Computed values

Within HSE, monoclinic Cs2SiB4S9 (C2, no. 5) is found to have a calculated least direct gap of 3.50 eV and a calculated band gap with spin-orbit coupling of 3.34 eV. Within r²SCAN, Ag2GaSbS4 (Pmn21) is found to have a formation energy of -0.4 eV/atom. monoclinic Zn2CuMg8 (C2/m, no. 12) was studied in r²SCAN, where its width of hyperbolic range equals 0.00 eV and its mean interband ε2 from 800 to 2500 nm equals 53. Within r²SCAN, orthorhombic NH4CsF2 (Pnma, no. 62) is found to have a mean Bader charge (Cs) of 0.91 e, a mean Bader charge (N) of -1.30 e, a mean Bader charge (H) of 0.52 e and a mean Bader charge (F) of -0.85 e. Within r²SCAN+rVV10, orthorhombic AmK4P2S8 (Ibam, no. 72) is found to have a formation energy of -1.2 eV/atom. cubic PbRbFr2F6 (Fm-3m, no. 225) was studied in r²SCAN, where its net magnetic moment equals 0.0 μB/atom. orthorhombic PuO2Cl2 (Pnma, no. 62) was studied in r²SCAN, where its calculated band gap equals 1.4 eV. TiNiRhIn (F-43m) was studied in r²SCAN, where its electrons per atom (filled shells, In 5s) equals 1.2, its band centre from the Fermi level (filled shells, In 5s) equals -6.97 eV, its electrons per atom (filled shells, In 5p) equals 2.6 and its band centre from the Fermi level (filled shells, In 5p) equals -3.54 eV. Within r²SCAN, tetragonal Cu3RhLa2As4 (P-4m2, no. 115) is found to have a states at the Fermi level per eV per atom of its element (La 5d) of 0.49, a states at the Fermi level per eV per atom of its element (La 4f) of 0.14, a states at the Fermi level per eV per atom of its element (Rh 4d) of 1.05, a states at the Fermi level per eV per atom of its element (Cu 3d) of 0.16, a states at the Fermi level per eV per atom of its element (As 4s) of 0.036 and a states at the Fermi level per eV per atom of its element (As 4p) of 0.43. Within r²SCAN+rVV10, tetragonal Bi4Zr (I-42m, no. 121) is found to have a nearest neighbours (Zr–Bi) of 3.02 Å. Within r²SCAN, ScTiIn2 (P4/mmm) is found to have a field gradient Vzz (Sc) of 1.07 ×10²¹ V/m², a field gradient's asymmetry (Sc) of 0.00, a quadrupole coupling size (Sc) of 5.70 MHz, a highest NQR line (Sc) of 1.22 MHz, a field gradient Vzz (Ti) of -0.05 ×10²¹ V/m² and a field gradient's asymmetry (Ti) of 0.00. Within r²SCAN, monoclinic In2Ag2Ca (C2/m, no. 12) is found to have an elastic constant (C44) of 22.0 GPa, an elastic constant (C55) of 13.4 GPa, an elastic constant (C66) of 10.8 GPa, an elastic constant (C15) of -6.1 GPa, an elastic constant (C25) of 3.0 GPa and an elastic constant (C35) of -21.8 GPa. monoclinic TcPbTl2Br8 (P2/m, no. 10) was studied in r²SCAN+rVV10, where its electrons per atom (filled shells, Tc 4d) equals 5.3, its band centre from the valence band top (filled shells, Tc 4d) equals -3.12 eV, its electrons per atom (filled shells, Br 4p) equals 5.3 and its band centre from the valence band top (filled shells, Br 4p) equals -2.10 eV. hexagonal lithium peroxide was studied in r²SCAN, where its electron mass (in the ab plane) equals 2.6 m_e and its electron mass (along c) equals 0.41 m_e. Within r²SCAN, W3Mo4 (I4/mmm) (remark: metallic, and in good metals electrons carry most of the heat) is found to have an electronic thermal conductivity by Wiedemann Franz at 300 K of 110 W/(m K), a bulk over shear modulus of 2.07, a longitudinal sound speed of 5.85 km/s, a transverse sound speed of 3.17 km/s, a mean sound speed of 3.54 km/s, a Debye temperature of 420 K and a minimum lattice thermal conductivity of 1.1 W/(m K). orthorhombic Mn2BiSe4 (Cmcm, no. 63) was studied in r²SCAN, where its site moments (Bi) equals 0.10 μB and its site moments (Mn) equals 4.15 μB. Within r²SCAN, tetragonal AgVLa2N (P4/mmm, no. 123) is found to have an electrons per atom (filled shells, Ag 4d) of 9.7, a band centre from the Fermi level (filled shells, Ag 4d) of -4.95 eV, an electrons per atom (filled shells, N 2p) of 4.1 and a band centre from the Fermi level (filled shells, N 2p) of -3.91 eV. orthorhombic PtLa3N (Pnma, no. 62) was studied in r²SCAN, where its resistivity times mean free path along worst axis equals 29.8 ×10⁻¹⁶ Ω m². orthorhombic Ag9Pd2La3 (Immm, no. 71) was studied in r²SCAN, where its calculated band gap equals 0.0 eV. LiIn2NpCl6 (C2/m) was studied in r²SCAN+rVV10, where its effective density of valence states at 300 K equals 1e+21 per cm³, its distance to the next valence band of its spin equals 0.10 eV and its distance to the valence top of the other spin equals 1.54 eV. orthorhombic palladium monogermanide was studied in r²SCAN, where its states at the Fermi level equals 0.26 per eV per atom. cubic PuAlF6 (Fm-3m, no. 225) was studied in r²SCAN+U, where its field gradient Vzz (Al) equals -0.29 ×10²¹ V/m², its field gradient's asymmetry (Al) equals 0.00, its quadrupole coupling size (Al) equals 1.04 MHz, its highest NQR line (Al) equals 0.311 MHz, its field gradient Vzz (F) equals 8.62 ×10²¹ V/m² and its field gradient's asymmetry (F) equals 0.02. triclinic Ti3Sc4O12 (P-1, no. 2) was studied in HSE, where its calculated band gap equals 4.5 eV. Within r²SCAN+rVV10, tetragonal BiSnSb2 (P4/mmm, no. 123) is found to have a resistivity times mean free path along worst axis of 10.6 ×10⁻¹⁶ Ω m².